Relaxed structures from a DFT study of Se on Ge's site at the perfect screw dislocation in Ge (Fd-3m)

They can include metastable forms and reference structures, such as a clean host or a free molecule. Learned potentials proposed many of the starting structures, and made any amorphous part.

The defect in the dipole's cell (Ge575Se, charge +1, net moment 1 μB), relaxed in r2SCAN:
576
Lattice="21.2816 -19.7002 2.0054 20.7081 19.7002 -2.014 0 0 16.0607" pbc="T T T"
Ge 30.175 10.252 -1.011
Ge 27.842 9.478 -0.777
Ge 13.868 6.907 -0.656
Ge 13.873 9.367 -0.721
Ge 25.521 6.199 -0.564
Ge 16.19 10.21 -0.581
Ge 23.177 10.288 -0.569
Ge 25.491 13.59 -0.612
Ge 18.555 6.14 -0.486
Ge 20.868 6.986 -0.478
Ge 20.859 9.445 -0.523
Ge 16.189 12.671 -0.546
Ge 23.17 12.749 -0.517
Ge 18.504 13.51 -0.472
Ge 18.587 3.683 -0.34
Ge 18.479 15.969 -0.335
Ge 20.785 16.824 -0.315
Ge 20.72 19.279 -0.058
Ge 16.449 0.381 -0.029
Ge 40.812 0.406 0.003
Se 30.126 0.631 0.01
Ge 14.192 -0.474 0.052
Ge 5.843 0.473 0.084
Ge 25.764 -3.636 0.419
Ge 14.117 -2.938 0.375
Ge 5.718 2.922 0.374
Ge 36.079 3.627 0.388
Ge 33.757 2.768 0.513
Ge 28.116 -2.824 0.579
Ge 8.051 3.672 0.631
Ge 11.828 -6.296 0.744
Ge 11.838 -3.876 0.668
Ge 8.049 6.152 0.735
Ge 30.462 -6.962 0.884
Ge 31.356 6.964 0.869
Ge 31.36 9.428 0.943
Ge 30.464 -9.433 0.959
Ge 10.362 9.423 1.015
Ge 9.475 -6.987 1.079
Ge 10.363 6.955 1.094
Ge 32.769 -6.141 1.233
Ge 29.012 6.243 1.195
Ge 12.697 10.202 1.236
Ge 28.989 3.802 1.288
Ge 26.678 10.29 1.279
Ge 26.678 12.758 1.342
Ge 32.758 -3.649 1.353
Ge 7.068 -2.775 1.436
Ge 12.755 2.8 1.407
Ge 15.053 6.109 1.399
Ge 17.364 9.404 1.442
Ge 24.351 9.474 1.42
Ge 15.013 13.49 1.448
Ge 22.04 6.171 1.537
Ge 17.372 6.945 1.493
Ge 24.355 7.014 1.456
Ge 19.681 10.246 1.483
Ge 19.672 12.704 1.528
Ge 21.985 13.548 1.515
Ge 4.754 -3.641 1.559
Ge 35.102 -2.932 1.591
Ge 26.698 2.92 1.588
Ge 15.072 3.647 1.552
Ge 10.758 -0.567 1.675
Ge 19.76 2.859 1.703
Ge 22.066 3.711 1.678
Ge 21.954 16.005 1.66
Ge 34.95 -0.488 1.884
Ge 17.54 -0.454 2.04
Ge 24.423 -0.396 1.996
Ge 2.295 0.44 1.985
Ge 12.974 0.371 1.966
Ge 19.841 0.405 1.987
Ge 37.282 0.376 1.982
Ge 26.706 0.469 1.965
Ge 6.98 -0.34 2.114
Ge 20.044 -16.839 2.271
Ge 22.35 -15.983 2.295
Ge 22.24 -3.696 2.309
Ge 17.595 -2.911 2.281
Ge 37.254 2.823 2.349
Ge 22.324 -13.524 2.432
Ge 19.957 -6.999 2.441
Ge 15.288 -3.756 2.384
Ge 24.549 -2.843 2.363
Ge 4.547 3.741 2.387
Ge 17.659 -12.764 2.471
Ge 24.639 -12.683 2.511
Ge 17.649 -10.303 2.526
Ge 24.636 -10.222 2.548
Ge 19.968 -9.46 2.484
Ge 15.302 -6.214 2.523
Ge 22.273 -6.155 2.454
Ge 15.336 -13.605 2.562
Ge 26.958 -6.916 2.631
Ge 10.628 -2.893 2.613
Ge 12.987 -9.501 2.731
Ge 26.954 -9.377 2.691
Ge 12.989 -7.049 2.738
Ge 29.323 -3.641 2.74
Ge 32.549 3.625 2.658
Ge 29.296 -6.12 2.832
Ge 9.204 3.008 2.764
Ge 32.542 6.099 2.797
Ge 9.108 0.598 3.048
Ge 30.178 10.261 3.01
Ge 33.98 -7.041 3.235
Ge 8.302 -6.131 3.159
Ge 30.207 2.957 3.21
Ge 11.552 6.116 3.173
Ge 8.318 -3.656 3.28
Ge 30.021 0.544 3.329
Ge 11.555 3.644 3.317
Ge 27.849 7.002 3.27
Ge 13.867 9.4 3.296
Ge 27.85 9.468 3.257
Ge 31.622 -2.863 3.411
Ge 13.874 6.935 3.363
Ge 16.191 10.217 3.432
Ge 23.172 10.28 3.442
Ge 25.486 13.578 3.39
Ge 18.546 6.133 3.525
Ge 25.523 6.2 3.459
Ge 20.862 6.979 3.533
Ge 20.855 9.438 3.488
Ge 16.184 12.675 3.465
Ge 23.167 12.74 3.493
Ge 18.499 13.518 3.542
Ge 36.28 -3.752 3.596
Ge 3.549 -2.837 3.627
Ge 16.264 2.82 3.619
Ge 25.536 3.744 3.598
Ge 38.589 -2.909 3.693
Ge 23.232 2.893 3.708
Ge 18.575 3.673 3.67
Ge 18.475 15.978 3.68
Ge 20.781 16.828 3.703
Ge 38.53 -0.452 3.93
Ge 3.385 -0.392 3.98
Ge 21.013 -0.422 4.018
Ge 27.891 -0.369 4.017
Ge 16.31 0.373 3.992
Ge 23.3 0.439 3.988
Ge 33.946 0.371 4.037
Ge 40.834 0.403 3.983
Ge 20.701 19.282 3.979
Ge 13.991 -0.49 4.1
Ge 5.642 0.459 4.063
Ge 23.525 -16.807 4.274
Ge 18.862 -16.028 4.312
Ge 18.764 -3.732 4.305
Ge 21.07 -2.877 4.284
Ge 21.15 -12.723 4.45
Ge 18.79 -6.191 4.442
Ge 25.729 -3.659 4.443
Ge 14.114 -2.939 4.389
Ge 5.716 2.922 4.39
Ge 36.072 3.645 4.424
Ge 18.833 -13.569 4.458
Ge 25.81 -13.502 4.522
Ge 21.139 -10.263 4.495
Ge 23.458 -9.422 4.54
Ge 16.475 -7.032 4.517
Ge 23.446 -6.962 4.49
Ge 31.765 -0.585 4.493
Ge 14.165 -12.794 4.621
Ge 16.479 -9.492 4.55
Ge 25.764 -6.122 4.593
Ge 11.781 -3.689 4.643
Ge 28.04 -2.807 4.587
Ge 33.756 2.798 4.572
Ge 28.131 -12.687 4.698
Ge 14.163 -10.337 4.688
Ge 28.131 -10.229 4.714
Ge 11.783 -6.169 4.746
Ge 7.995 3.859 4.686
Ge 8.004 6.279 4.766
Ge 30.472 -6.989 4.905
Ge 31.355 6.945 4.876
Ge 30.46 -9.45 4.972
Ge 10.368 9.426 5.033
Ge 31.358 9.414 4.954
Ge 9.469 -6.971 5.105
Ge 10.359 6.966 5.104
Ge 32.827 -6.305 5.239
Ge 29.037 6.152 5.237
Ge 32.841 -3.888 5.329
Ge 29.033 3.67 5.332
Ge 12.7 10.201 5.285
Ge 26.662 10.309 5.286
Ge 7.078 -2.816 5.417
Ge 15.05 6.094 5.413
Ge 24.345 9.473 5.434
Ge 26.661 12.767 5.357
Ge 12.765 2.761 5.454
Ge 22.032 6.174 5.55
Ge 17.37 6.939 5.508
Ge 24.346 7.014 5.47
Ge 17.364 9.402 5.455
Ge 19.682 10.245 5.496
Ge 19.675 12.706 5.538
Ge 15.022 13.481 5.472
Ge 21.992 13.552 5.526
Ge 4.759 -3.661 5.559
Ge 35.115 -2.938 5.612
Ge 26.702 2.915 5.613
Ge 15.081 3.626 5.571
Ge 9.075 0.551 5.689
Ge 19.751 2.86 5.714
Ge 22.055 3.715 5.689
Ge 21.964 16.012 5.67
Ge 35.196 -0.474 5.932
Ge 17.539 -0.456 6.001
Ge 6.86 -0.388 5.978
Ge 24.448 -0.398 6.042
Ge 2.293 0.438 6.049
Ge 19.824 0.404 5.97
Ge 37.453 0.377 6.008
Ge 26.735 0.472 5.984
Ge 12.857 0.326 6.129
Ge 20.048 -16.844 6.279
Ge 22.354 -15.994 6.304
Ge 22.235 -3.696 6.332
Ge 17.587 -2.911 6.286
Ge 22.328 -13.535 6.445
Ge 15.283 -3.761 6.402
Ge 24.542 -2.844 6.389
Ge 37.284 2.82 6.355
Ge 4.544 3.74 6.399
Ge 17.66 -12.756 6.492
Ge 24.643 -12.694 6.526
Ge 17.65 -10.297 6.544
Ge 19.968 -9.456 6.503
Ge 19.955 -6.998 6.462
Ge 15.301 -6.219 6.529
Ge 22.27 -6.155 6.473
Ge 15.342 -13.596 6.592
Ge 24.632 -10.236 6.562
Ge 26.948 -6.96 6.638
Ge 9.204 2.875 6.632
Ge 12.98 -9.499 6.715
Ge 26.958 -9.424 6.699
Ge 12.98 -7.038 6.702
Ge 29.271 -3.682 6.708
Ge 32.51 3.632 6.698
Ge 29.274 -6.15 6.837
Ge 10.63 -3.021 6.776
Ge 32.527 6.108 6.821
Ge 30.174 10.252 7.018
Ge 31.777 -0.665 7.072
Ge 10.728 -0.612 7.062
Ge 8.281 -6.127 7.182
Ge 11.532 6.109 7.182
Ge 27.828 7.036 7.241
Ge 27.838 9.486 7.248
Ge 33.987 -7.047 7.305
Ge 8.279 -3.657 7.328
Ge 31.63 -3.074 7.267
Ge 30.199 2.86 7.347
Ge 11.515 3.635 7.301
Ge 13.875 9.362 7.314
Ge 13.87 6.904 7.376
Ge 16.192 10.206 7.45
Ge 25.489 13.592 7.414
Ge 18.553 6.141 7.542
Ge 25.517 6.202 7.468
Ge 20.866 6.987 7.55
Ge 20.857 9.447 7.505
Ge 23.175 10.29 7.458
Ge 16.193 12.665 7.483
Ge 23.168 12.751 7.511
Ge 36.292 -3.763 7.605
Ge 3.569 -2.838 7.632
Ge 16.28 2.828 7.646
Ge 25.524 3.745 7.611
Ge 18.506 13.508 7.559
Ge 38.594 -2.912 7.719
Ge 23.218 2.894 7.717
Ge 18.585 3.684 7.689
Ge 18.484 15.966 7.695
Ge 20.789 16.823 7.716
Ge 33.894 0.32 7.912
Ge 38.555 -0.458 7.995
Ge 3.523 -0.39 8.003
Ge 20.954 -0.424 8.027
Ge 16.451 0.382 7.999
Ge 23.241 0.439 7.985
Ge 40.831 0.406 8.027
Ge 20.726 19.278 7.973
Ge 14.193 -0.473 8.08
Ge 27.84 -0.4 8.053
Ge 5.841 0.472 8.113
Ge 23.519 -16.805 8.298
Ge 18.879 -16.02 8.324
Ge 18.75 -3.729 8.319
Ge 21.053 -2.877 8.298
Ge 30.062 0.54 8.309
Ge 14.117 -2.937 8.404
Ge 5.718 2.921 8.403
Ge 36.082 3.627 8.422
Ge 18.843 -13.564 8.47
Ge 25.812 -13.503 8.546
Ge 21.157 -12.721 8.461
Ge 21.143 -10.263 8.508
Ge 16.464 -7.031 8.535
Ge 23.447 -6.965 8.504
Ge 18.778 -6.188 8.457
Ge 25.739 -3.672 8.451
Ge 33.769 2.758 8.541
Ge 14.151 -12.776 8.639
Ge 16.474 -9.491 8.567
Ge 23.46 -9.423 8.553
Ge 25.767 -6.133 8.6
Ge 28.056 -2.828 8.602
Ge 14.147 -10.308 8.702
Ge 11.838 -3.875 8.697
Ge 8.05 3.67 8.662
Ge 28.125 -12.669 8.766
Ge 28.127 -10.216 8.761
Ge 11.829 -6.295 8.774
Ge 8.049 6.149 8.766
Ge 30.468 -6.983 8.913
Ge 31.351 6.974 8.894
Ge 30.465 -9.448 8.99
Ge 10.364 9.416 9.048
Ge 31.36 9.435 8.973
Ge 9.475 -6.986 9.109
Ge 10.363 6.95 9.127
Ge 28.997 6.28 9.226
Ge 32.792 -6.206 9.269
Ge 28.982 3.858 9.283
Ge 12.701 10.187 9.279
Ge 26.672 10.302 9.303
Ge 32.801 -3.741 9.369
Ge 12.755 2.8 9.438
Ge 15.053 6.109 9.434
Ge 24.348 9.48 9.449
Ge 26.675 12.767 9.37
Ge 7.067 -2.774 9.466
Ge 17.372 6.944 9.525
Ge 24.349 7.021 9.483
Ge 17.365 9.403 9.475
Ge 19.681 10.246 9.515
Ge 15.02 13.478 9.482
Ge 21.986 13.547 9.547
Ge 4.753 -3.64 9.587
Ge 35.123 -2.949 9.618
Ge 26.705 2.922 9.612
Ge 15.073 3.647 9.585
Ge 22.036 6.175 9.567
Ge 19.672 12.704 9.561
Ge 10.758 -0.566 9.704
Ge 19.754 2.86 9.734
Ge 22.057 3.715 9.707
Ge 21.954 16.005 9.693
Ge 35.053 -0.498 9.904
Ge 24.37 -0.399 10.034
Ge 2.299 0.44 10.017
Ge 12.975 0.371 9.996
Ge 19.826 0.407 10.027
Ge 37.35 0.374 10.011
Ge 26.627 0.46 9.958
Ge 17.531 -0.453 10.076
Ge 6.977 -0.339 10.144
Ge 20.05 -16.839 10.298
Ge 22.353 -15.983 10.324
Ge 22.229 -3.701 10.34
Ge 17.593 -2.91 10.313
Ge 15.286 -3.755 10.416
Ge 24.533 -2.845 10.386
Ge 37.274 2.823 10.371
Ge 4.549 3.742 10.418
Ge 22.325 -13.525 10.462
Ge 17.662 -12.764 10.503
Ge 24.639 -12.685 10.542
Ge 19.967 -9.461 10.515
Ge 19.953 -7.002 10.472
Ge 22.267 -6.158 10.484
Ge 15.341 -13.606 10.592
Ge 17.649 -10.303 10.556
Ge 24.635 -10.225 10.577
Ge 15.302 -6.212 10.554
Ge 10.628 -2.892 10.643
Ge 26.952 -9.384 10.72
Ge 26.955 -6.926 10.656
Ge 29.308 -3.662 10.727
Ge 32.557 3.652 10.665
Ge 12.987 -9.496 10.76
Ge 12.989 -7.045 10.769
Ge 9.204 3.008 10.796
Ge 32.55 6.119 10.819
Ge 29.294 -6.134 10.851
Ge 30.082 0.608 10.921
Ge 30.176 10.27 11.037
Ge 9.107 0.598 11.078
Ge 8.301 -6.128 11.187
Ge 30.204 3.014 11.193
Ge 11.552 6.115 11.206
Ge 33.99 -7.061 11.283
Ge 8.318 -3.653 11.31
Ge 11.555 3.644 11.349
Ge 27.832 7.042 11.285
Ge 13.868 9.398 11.339
Ge 27.842 9.496 11.286
Ge 31.63 -2.928 11.364
Ge 13.875 6.933 11.401
Ge 25.487 13.578 11.423
Ge 25.517 6.21 11.484
Ge 20.855 9.439 11.52
Ge 16.193 10.215 11.467
Ge 23.172 10.281 11.475
Ge 16.186 12.673 11.503
Ge 23.168 12.741 11.526
Ge 36.292 -3.765 11.623
Ge 25.527 3.752 11.605
Ge 18.546 6.134 11.558
Ge 20.861 6.98 11.565
Ge 18.5 13.517 11.578
Ge 38.597 -2.914 11.727
Ge 3.55 -2.838 11.659
Ge 16.263 2.819 11.653
Ge 23.227 2.898 11.734
Ge 18.574 3.674 11.703
Ge 18.475 15.976 11.718
Ge 20.781 16.827 11.738
Ge 27.977 -0.347 11.896
Ge 38.555 -0.456 11.971
Ge 3.384 -0.393 12.014
Ge 16.306 0.373 12.028
Ge 23.284 0.445 12.025
Ge 34.014 0.371 12.003
Ge 40.852 0.403 12.023
Ge 20.702 19.281 12.022
Ge 13.989 -0.489 12.134
Ge 21.002 -0.42 12.06
Ge 5.642 0.46 12.096
Ge 31.794 -0.579 12.171
Ge 23.527 -16.807 12.305
Ge 18.876 -16.025 12.342
Ge 18.763 -3.731 12.338
Ge 21.069 -2.875 12.316
Ge 14.113 -2.937 12.42
Ge 5.716 2.923 12.421
Ge 36.091 3.649 12.442
Ge 18.84 -13.565 12.488
Ge 21.156 -12.719 12.481
Ge 21.143 -10.258 12.525
Ge 16.477 -7.028 12.548
Ge 23.453 -6.954 12.518
Ge 18.791 -6.188 12.473
Ge 25.74 -3.643 12.456
Ge 25.811 -13.501 12.553
Ge 14.172 -12.783 12.647
Ge 16.483 -9.487 12.58
Ge 23.463 -9.416 12.569
Ge 25.774 -6.11 12.615
Ge 28.057 -2.78 12.571
Ge 33.778 2.796 12.554
Ge 28.132 -12.686 12.729
Ge 14.167 -10.328 12.717
Ge 28.132 -10.228 12.745
Ge 11.781 -3.686 12.674
Ge 7.995 3.861 12.718
Ge 11.783 -6.165 12.776
Ge 8.004 6.281 12.797
Ge 30.47 -6.987 12.928
Ge 31.359 6.962 12.894
Ge 30.461 -9.448 13.001
Ge 31.359 9.427 12.982
Ge 9.468 -6.964 13.135
Ge 10.358 6.971 13.135
Ge 10.366 9.433 13.064
Ge 29.031 6.199 13.241
Ge 32.82 -6.288 13.268
Ge 32.827 -3.862 13.347
Ge 29.005 3.731 13.264
Ge 12.693 10.219 13.319
Ge 26.662 10.312 13.324
Ge 7.078 -2.816 13.448
Ge 15.052 6.092 13.447
Ge 26.661 12.769 13.393
Ge 12.765 2.761 13.486
Ge 17.37 6.939 13.542
Ge 24.346 7.015 13.501
Ge 17.365 9.401 13.489
Ge 24.345 9.474 13.467
Ge 19.684 10.245 13.529
Ge 15.016 13.488 13.505
Ge 4.76 -3.661 13.592
Ge 35.115 -2.946 13.629
Ge 26.698 2.937 13.616
Ge 15.081 3.625 13.605
Ge 22.033 6.174 13.582
Ge 19.677 12.705 13.572
Ge 21.993 13.551 13.559
Ge 9.075 0.551 13.72
Ge 19.752 2.86 13.746
Ge 22.056 3.717 13.719
Ge 21.965 16.011 13.704
Ge 35.192 -0.484 13.945
Ge 26.828 0.489 13.903
Ge 17.539 -0.456 14.038
Ge 6.86 -0.387 14.009
Ge 24.508 -0.385 14.042
Ge 19.823 0.405 14.01
Ge 37.451 0.376 14.036
Ge 2.294 0.437 14.087
Ge 12.854 0.326 14.162
Ge 20.054 -16.843 14.311
Ge 22.359 -15.992 14.336
Ge 17.588 -2.91 14.319
Ge 15.284 -3.759 14.434
Ge 22.248 -3.686 14.36
Ge 24.563 -2.83 14.409
Ge 37.285 2.821 14.383
Ge 4.545 3.742 14.431
Ge 22.332 -13.532 14.476
Ge 17.666 -12.752 14.521
Ge 19.973 -9.451 14.533
Ge 19.963 -6.991 14.492
Ge 22.281 -6.146 14.502
Ge 15.347 -13.591 14.616
Ge 24.646 -12.689 14.557
Ge 17.655 -10.292 14.573
Ge 24.636 -10.229 14.592
Ge 15.303 -6.217 14.56
Ge 12.982 -9.492 14.743
Ge 26.962 -9.415 14.729
Ge 12.981 -7.033 14.732
Ge 26.953 -6.948 14.663
Ge 29.265 -3.666 14.699
Ge 31.788 -0.604 14.749
Ge 9.205 2.875 14.663
Ge 32.562 3.641 14.688
Ge 10.63 -3.02 14.808
Ge 32.523 6.123 14.842
Ge 29.278 -6.137 14.86
Ge 10.727 -0.611 15.095
Ge 8.281 -6.126 15.214
Ge 11.531 6.111 15.212
Ge 33.973 -7.019 15.342
Ge 31.596 -2.992 15.261
Ge 30.195 3.032 15.273
Ge 11.514 3.637 15.332
Ge 27.836 7.023 15.276
Ge 8.279 -3.657 15.36
Ge 36.277 -3.756 15.64
Ge 25.532 3.741 15.633
Ge 3.571 -2.84 15.665
Ge 16.282 2.826 15.678
Ge 23.226 2.894 15.744
Ge 38.583 -2.909 15.752
Ge 33.845 0.346 15.886
Ge 38.527 -0.456 16.039
Ge 3.526 -0.391 16.037
Ge 27.836 -0.397 16.039
Ge 23.293 0.439 16.002
Ge 20.988 -0.421 16.051
Ge 23.52 -16.805 16.332
Ge 18.757 -3.726 16.349
Ge 21.064 -2.875 16.327
Ge 18.881 -16.019 16.354
Ge 18.845 -13.561 16.5
Ge 21.16 -12.716 16.491
Ge 21.15 -10.255 16.538
Ge 23.462 -6.948 16.535
Ge 18.783 -6.186 16.487
Ge 25.813 -13.5 16.577
Ge 16.476 -9.49 16.596
Ge 23.469 -9.411 16.583
Ge 16.466 -7.029 16.565
Ge 25.789 -6.109 16.63
Ge 14.155 -12.775 16.664
Ge 14.146 -10.305 16.73
Ge 28.126 -12.663 16.796
Ge 28.128 -10.208 16.791
